Simulation summary

crystal; space group; functional; result
trigonal Bi1 Hf1 La1 O6; P312; SevenNet-l3i5 (machine-learned potential); "VRH shear modulus G 44.66 GPa; isotropic Young's modulus in the Voigt–Reuss–Hill (VRH) scheme 118.6 GPa; elastic constant C11 214.7 GPa; elastic constant C12 117.3 GPa; elastic constant C13 82.13 GPa; elastic constant C33 116.4 GPa"
tetragonal Pd8 Zr1; I4/mmm; PET-OMat-S (machine-learned potential); "VRH shear modulus G 55.10 GPa; isotropic Young's modulus in the Voigt–Reuss–Hill (VRH) scheme 148.4 GPa; elastic constant C11 256.8 GPa; elastic constant C12 87.06 GPa; elastic constant C13 141.5 GPa; elastic constant C33 195.3 GPa"
NaAgMgSnS4; I-4; MACE-MPA-0 (machine-learned potential); "VRH shear modulus G 12.54 GPa; isotropic Young's modulus in the Voigt–Reuss–Hill (VRH) scheme 34.05 GPa; elastic constant C11 46.73 GPa; elastic constant C12 36.66 GPa; elastic constant C13 33.78 GPa; elastic constant C33 59.17 GPa"
tetragonal Ag1 Cd2 Ga1 Te4; I-42m; PET-OMAD-S (machine-learned potential); "VRH shear modulus G 16.15 GPa; isotropic Young's modulus in the Voigt–Reuss–Hill (VRH) scheme 43.14 GPa; elastic constant C11 57.78 GPa; elastic constant C12 37.08 GPa; elastic constant C13 36.84 GPa; elastic constant C33 56.14 GPa"
rhombohedral Ag1 Ba2 F1 O2; R-3m; PET-OMAD-S (machine-learned potential); "VRH shear modulus G 13.44 GPa; isotropic Young's modulus in the Voigt–Reuss–Hill (VRH) scheme 36.95 GPa; elastic constant C11 75.40 GPa; elastic constant C12 46.90 GPa; elastic constant C13 36.15 GPa; elastic constant C33 59.98 GPa"
trigonal La2 S1 Se3 Tl2; P3m1; PET-OMAD-S (machine-learned potential); "VRH shear modulus G 8.66 GPa; isotropic Young's modulus in the Voigt–Reuss–Hill (VRH) scheme 24.16 GPa; elastic constant C11 46.22 GPa; elastic constant C12 39.80 GPa; elastic constant C13 30.03 GPa; elastic constant C33 52.13 GPa"
tetragonal Ag4 Au1; I4/m; EAM (force field); "VRH shear modulus G 33.09 GPa; isotropic Young's modulus in the Voigt–Reuss–Hill (VRH) scheme 89.83 GPa; elastic constant C11 140.0 GPa; elastic constant C12 80.76 GPa; elastic constant C13 93.43 GPa; elastic constant C33 128.7 GPa"
hexagonal N6 Nb5 Ta1; P-6; HSE06; "VRH shear modulus G 197.5 GPa; isotropic Young's modulus in the Voigt–Reuss–Hill (VRH) scheme 491.7 GPa; maximum zone-centre vibrational frequency of the computational cell 694.0 cm⁻¹; E_mix (ref. TaN and NbN, both P-62m) -3.486 meV atom⁻¹; Poisson's ratio νH in the Hill approximation 0.245; polycrystalline longitudinal sound velocity 8.070 km s⁻¹"